Simulation summary

Q: What does HSE06 give for monoclinic SnZnSbP (Cc, no. 9)?
A: The calculated band gap is 0.9 eV.

Q: What does r2SCAN give for LiGa2AsSe2 (I-4m2)?
A: The calculated band gap is 1.3 eV.

Task: estimate the r2SCAN result for CaAg2Al3 (P6/mmm).
Answer: calculated band gap 0.0 eV

Task: estimate the r2SCAN result for cubic Os₃Si₇ (Im3̄m, no. 229).
Answer: formation energy -0.2 eV per atom